At the HSE06 on r2SCAN geometries level, an O atom (bonded to 4 Zn; 2.91 Å from the defect) at an O vacancy (charge 0; the missing O was bonded to 1 In, 1 Ga and 2 Zn; nearest metals Zn at 1.6 Å, Zn at 1.6 Å, In at 2.0 Å, Ga at 2.3 Å and Zn at 3.3 Å) in a-InGaZnO (In:Ga:Zn = 2:1:3) (remark: such values missed their lab check; a learned potential made the glass) shows a ¹⁷O C_Q of -2.30 MHz.
At the PW6B95-D3(BJ)//ωB97X-D3(BJ) level, the gas-phase ligand exchange Ru(CH3)Cp(CO)2 + Al(CH3)3 → Ru(CH3)2(CO)2 + Al(CH3)2Cp (remark: not checked against measurements) shows a ΔH_rxn at 298 K of 196.2 kJ/mol.
At the optB86b-vdW on r2SCAN geometries level, Nb solute in TaSi2 [No. 180] (chemical potentials bounded by the elemental phases or spontaneous vacancy formation, competing compounds not considered) (remark: not checked against measurements) shows an equilibrium Ea for interstitial diffusion from the ground-state site, Ta-rich of 6.38 eV and an equilibrium Ea for interstitial diffusion from the ground-state site, Si-rich of 7.74 eV.
According to PBE0-D3(BJ)//ωB97X-D3(BJ), the insertion reaction W(CH3)6 + SiCl2 → W(SiCl2CH3)(CH3)5 in the gas phase (remark: the same calculation in ωB97M-V missed its lab check on transition metals' reaction enthalpies) has a ΔH_rxn at 298 K of -244.0 kJ/mol.
According to a mean-field microkinetic model on rev-vdW-DF2 (worse than guessing on published processes), thermal ALD of HfN on Hf/N-terminated HfN(100) from Hf(N(CH3)2)3Cp, then NH3, then H2 (doses: 10 Pa for 2 s then 100 Pa for 10 s then 100 Pa for 10 s, with 5 s purges) (remark: this model missed its lab check; the model lacks some of a nitride's states, so a lack of growth may be false; growth from the precursor alone may be false; the model has no sink for the precursor's carbon, so any that stays limits growth; saturation is unsure, as dense layers rebuild the surface; no growth of HfN; that may be false, as this functional puts deposition too far uphill) has a net Hf growth per cycle at 100 °C of 0.00 atoms/nm², a net N growth per cycle at 100 °C of 0.011 atoms/nm², a net Hf growth per cycle at 300 °C of 0.046 atoms/nm², a net N growth per cycle at 300 °C of 0.061 atoms/nm², a net Hf growth per cycle at 400 °C of 0.053 atoms/nm² and a net N growth per cycle at 400 °C of 0.070 atoms/nm².
According to HSE06 (partly with r2SCAN force constants) + T-matrix, the La_Zn defect in B4 ZnO (q = +1) (remark: not checked against measurements; the defect's scattering is probably a little low; a charged defect's resonance can depend on the cell's size) has a frequency of the lowest phonon-scattering resonance, sharp or broad, determined from scattering phase shifts of 1.7 THz.
At the r2SCAN with HSE06 band edges level, the Au_i defect in ordered Ga0.875Al0.125As [No. 216] (chemically ordered alloy) (remark: a lower state may be missing; such peaks were too low in GaN) shows an emission peak energy for radiative hole capture in charge state -1 of 0.77 eV.
According to HSE06 on r2SCAN geometries, an O atom (bonded to 1 In and 2 Ga; 2.70 Å from the defect) at an O vacancy holding one H (charge +1; as H on metal; the missing O was bonded to 3 In; nearest metals In at 1.9 Å, In at 2.1 Å, In at 2.3 Å, In at 3.1 Å and Ga at 3.3 Å) in a-InGaZnO (In:Ga:Zn = 2:1:1) (remark: such values missed their lab check; a learned potential made the glass) has a ¹⁷O C_Q of 3.46 MHz.
According to PBEsol ΔSCF on r2SCAN+rVV10 geometries, a C atom (bonded to H and 2 C, and to 2 Ru of the surface; one of 2 alike) of intact adsorbed Pt(MeCp)Me3 on bare Ru(0001) (coverage 0.99 per nm²) (remark: not checked against measurements; partly dissociated, with a bond stretched by over 18%; at best metastable, as a reacted form is lower) has a core-level C 1s binding-energy shift (relative to C bonded to H, 2 C and Pt in gaseous Pt(MeCp)Me3, a mean over 2 such atoms, after adding the adsorbate-free surface's work function) of -0.58 eV.
According to r2SCAN+rVV10, the etch step F(g) → F (on its neighbour Si), with none of the surface's bonds parted (the first reaction of F• near the Ge-Si back bond of (*Ge)(*Si)GeF2; once the site has reacted with 1 F2) on F-terminated Si0.5Ge0.5(100)-(2×1) surface with one F per dimer atom (near the site: one Si atom starts bonded to Si at 2.34, Si at 2.36, Si at 2.38, Ge at 2.40 Å, 1.22 nm² cell) (remark: this method missed its lab check on barriers; another bond may react more easily; no saddle was found; one random arrangement of the alloy; semilocal DFT tends to lower or remove radicals' barriers) has a ΔE‡ relative to the initial state of 0.00 eV.
At the PBEsol ΔSCF on r2SCAN+rVV10 geometries level, a C atom (in C4H10AlO; bonded to 3 H and Al) of the adsorbed product of the step O-H* + AlMe2(OiPr) → O-AlMe(OiPr)* + CH4 on OH- and H-passivated Ge(100)-2×1 (one of each per dimer, OH lining one side of the row and H the other) (coverage = 0.78/nm2) (remark: not checked against measurements; the product may have lower forms) shows a C 1s BE shift from the gas-phase DMAI value for C with bonds to 3 H and Al of -1.48 eV.
According to r2SCAN+rVV10, the reaction Si-O + H2 → Si-H + H-O of one molecule with one Si-O bond in regular-density glassy SiO2 (structure created by bond switching) (attack on Si bonded to 4 O, cleaving one typical 1.62 Å bond to O that bridges 2 Si at 127°) (remark: the glass is a bond-switching model) has a change in zero-point energy on forming the prereaction complex from the gas-phase molecule and the empty glass of 0.07 eV, a ΔZPE‡ relative to the separated gas molecule and glass host of 0.14 eV and a ZPVE contribution to the reaction energy ΔEr (w.r.t. the gas-phase reactant and guest-free glass) of 0.25 eV.
At the DFT (r2SCAN) level, an O atom (bonded to 1 Ga and 3 Zn; to 1 Ga and 2 Zn without the defect; 2.94 Å from the defect) at an O vacancy holding two H (charge 0; as two H on metals; the missing O was bonded to 1 Ga and 3 Zn; nearest metals Ga at 1.8 Å, Zn at 2.0 Å, Zn at 2.7 Å, Zn at 2.8 Å and Zn at 3.1 Å) in amorphous Ga-Zn mixed oxide with a molar Ga-to-Zn ratio of 1:5 (remark: such values missed their lab check; a learned potential made the glass; the sign means little, as η is near 1) shows a ¹⁷O C_Q of 2.31 MHz and a quadrupolar asymmetry parameter ηQ of 0.97.
According to hybrid DFT (HSE06), the B_N defect in h-BN [No. 194] (at the measured lattice, charge -1, spin 1/2, about C3v symmetry, nucleus: B with 3 N at 1.46 Å, 2.93 Å from the atom with the most spin, mean of 3 alike) (remark: in a test radical the isotropic part was over 25% off the all-electron value) has a smallest-magnitude ¹¹B A-tensor principal component of 0.40 MHz, an intermediate-magnitude principal value of A(¹¹B) of -0.94 MHz, a largest-magnitude principal value of the ¹¹B hyperfine tensor of 2.31 MHz and a core-polarization contribution to the ¹¹B isotropic hyperfine coupling constant of -1.68 MHz.
At the DFT (r2SCAN) level, interstitial Cl in amorphous InGaZnO4 of low density (5.24 g/cm³) (charge -1, as a chloride ion, with Cl bonded to Zn at 2.52 Å, In at 2.70 Å, In at 2.87 Å) (remark: a learned potential made the glass) shows a highest defect-mode frequency in the harmonic, fixed-host approximation of 213 cm-1 and a Bader effective charge of that Cl of -0.70 e.
According to r2SCAN+rVV10, the band of the antisymmetric Ge-H stretch of GeH3 bonded to Ge (2 modes per cell) at the reacting site after the step Ge2H6(g) → Ge2H5* + H* (at the two atoms of one dimer (bare Si and bare Ge)) on otherwise H-terminated Si(001)-2×1 (in-plane cell area of 2.4 nm²) (remark: the product may have lower forms) has a mean internuclear distance r of the bonds taking part in the stretch of 1.529 Å and a Cartesian interatomic force constant along the bond of 15.8 eV/Å².
According to HISS, a threefold-coordinated Si atom (Si_2O≡Si•) near the interface of La-doped HfO2/SiO2 on Si(001) (0.4 Å into the Si from interface 4, the lower (001) face of Si against SiO2, total charge 0, reaction: Si• + H2 → Si-H + H) (remark: one path at one site in one model; the same calculation in HSE06 missed its lab check) has a ΔE of reaction, isolated reactants to isolated products of 0.81 eV.
According to rev-vdW-DF2 + harmonic transition-state theory, F out-diffusion at the Si/Ti-terminated TiSi(210) surface (axes b < c < a, the most weakly bound atom of an adsorbed layer of 5.1 F atoms/nm² (5 per cell), with the others left on the surface, from its most stable site up to 2.15 Å deep to that on the surface) (remark: not checked against measurements) has a log₁₀ rate constant (s⁻¹) at 200 °C of 8.9, a log₁₀ rate constant (s⁻¹) at 300 °C of 9.6 and a log₁₀ rate constant (s⁻¹) at 400 °C of 10.1.
At the DFT (r2SCAN) level, an O atom (bonded to 1 Ga and 2 Zn; 2.93 Å from the defect) at an O vacancy holding one H (charge +1; as H on metal; the missing O was bonded to 2 Ga and 1 Zn; nearest metals Zn at 1.9 Å, Ga at 2.0 Å, Ga at 3.1 Å, Zn at 3.3 Å and Zn at 3.5 Å) in amorphous Ga-Zn oxide (Ga:Zn = 1:1) (remark: not checked against measurements; a learned potential made the glass; without the cell's charged background, about 0.2 eV higher per unit of positive charge; with the core hole its sign may differ) shows an O 1s binding energy shift in the initial-state approximation, relative to the O mean in the pristine film of -0.18 eV and an initial-state oxygen 1s core-electron binding energy minus that of the same atom without the defect of 0.10 eV.
According to DFT (r2SCAN), B diffusion along the symmetrical [1-10] tilt boundary (Σ = 3, (111) boundary plane) in face-centred cubic Rh (remark: this method missed its lab check) has a total activation energy for diffusion along [1-10] of 1.66 eV, a total activation energy for diffusion along [11-2] of 1.66 eV, a minimum activation energy over directions, referenced to bulk diffusion of -0.51 eV and a lowest grain-boundary diffusion activation energy relative to bulk, including the segregation energy of -0.50 eV.
According to HSE06 ΔSCF on r2SCAN geometries, a Ga atom (neighbours O at 1.82, 1.83 and 1.94 Å; H at 1.55 Å; nearest metal Ga at 2.84 Å; 1.55 Å from the defect) at an O vacancy holding two H (charge 0; as two H on metals; the missing O was bonded to 3 Ga; nearest metals Ga at 1.7 Å, Ga at 2.1 Å, Ga at 2.9 Å, Ga at 3.2 Å and Ga at 3.5 Å) in Ga2O3 in the amorphous phase (remark: not checked against measurements; a learned potential made the glass) has a Ga 2p binding energy relative to the average for gallium in the defect-free film of -0.85 eV.
According to rev-vdW-DF2, CC(O)CHC(C)O* on Al/Cu-terminated η2-CuAl(001), Miller indices in the b < c < a setting has a minimum adsorbate–surface C–Cu distance of 1.91 Å, a minimum adsorbate–surface C–Al distance of 1.95 Å, a minimum adsorbate–surface O–Al distance of 1.81 Å, a longest intra-adsorbate C-C bond length of 1.50 Å, a maximum C–O bond distance in the adsorbate of 1.34 Å and a d(C–H) in the adsorbate of 1.10 Å.
According to rev-vdW-DF2, a Co monomer on bare ZrN(100) (remark: the same calculation in r2SCAN+rVV10 missed its lab check on barriers; the program warned about an electronic state) has a lowest hopping diffusion barrier of 0.848 eV.
According to r2SCAN+rVV10, the band of the N-H stretch of hydrogen-bonded NH2 bonded to Ga (one mode per cell) at the reacting site after the step N-H* + SiMe3(NMe2) → N-SiMe3* + HNMe2 on (10-10) face of GaN whose topmost Ga atoms each carry one NH2 and whose topmost N atoms each carry one H (in-plane cell area of 1.0 nm²) (remark: the product may have lower forms; rough for a hydrogen-bonded group) has an anharmonic wavenumber estimated from a Morse potential of 3218 cm-1.